{"compound": "Al3NbRh2", "space_group": "P4/mmm", "system": "+2% equibiaxial strain in (001)", "method": "DFT-r2SCAN", "strain normal to the (001) plane [%]": -2.045}
{"compound": "Cs3RbTe2", "space_group": "P-4m2", "system": "-0.75% biaxial strain in the (001) plane", "method": "DFT-r2SCAN", "strain normal to the (001) plane [%]": 0.699}
{"compound": "CaCo2Si2", "space_group": "I4/mmm", "system": "-1.2% equibiaxial strain in (001)", "method": "DFT-r2SCAN", "strain normal to the (001) plane [%]": 0.995}
{"compound": "InAl2N3", "space_group": "I-4m2", "system": "+0.5% biaxial strain in the (001) plane", "method": "DFT-r2SCAN", "strain normal to the (001) plane [%]": -0.603}
{"compound": "LaPbO2Br", "space_group": "I4mm", "system": "+2% biaxial strain in the (001) plane", "method": "DFT-r2SCAN", "strain normal to the (001) plane [%]": -2.508}
{"compound": "TaIr2Cu", "space_group": "I4/mmm", "system": "-0.8% biaxial strain in the (001) plane", "method": "DFT-r2SCAN", "strain normal to the (001) plane [%]": 1.130}
{"compound": "Co2Ge2Y", "space_group": "I4/mmm", "system": "-1.5% equibiaxial strain in (001)", "method": "DFT-r2SCAN", "strain normal to the (001) plane [%]": 1.353}
{"compound": "Y3Co2Ga", "space_group": "P4/mmm", "system": "-0.75% biaxial strain in the (001) plane", "method": "DFT-r2SCAN", "strain normal to the (001) plane [%]": 0.509}
{"compound": "RhSn2", "space_group": "I4/mcm", "system": "-1% equibiaxial strain in (001)", "method": "DFT-r2SCAN", "strain normal to the (001) plane [%]": 0.866}
{"compound": "TiZn2Si", "space_group": "P4/mmm", "system": "-1% biaxial strain in the (001) plane", "method": "DFT-r2SCAN", "strain normal to the (001) plane [%]": 0.590}
{"compound": "AgRh2Y3", "space_group": "P4/mmm", "system": "-1.5% equibiaxial strain in (001)", "method": "DFT-PBEsol", "strain normal to the (001) plane [%]": 1.668}
{"compound": "AlAsGa2P2", "space_group": "I-4m2", "system": "-2.25% equibiaxial strain in (001)", "method": "DFT-r2SCAN", "strain normal to the (001) plane [%]": 1.995}